Calculated properties

| crystal | system | functional | remark | oxygen-17 quadrupolar coupling C_Q [MHz] |
|---|---|---|---|---|
| amorphous-phase InGaZnO$_{4}$ | O atom (bonded to 2 In, 1 Ga and 1 Zn; 2.94 Å from the defect) at interstitial H (charge -1; as a hydroxyl; nearest metals Zn at 2.4 Å, Zn at 2.6 Å, In at 2.8 Å, In at 2.8 Å and In at 2.9 Å) | HSE06 on r²SCAN geometries | such values missed their lab check; a learned potential made the glass; it may ionize in a larger cell; metals trap two of the electrons, and in HSE06 such forms are almost never as stable as charge +1 | 1.88 |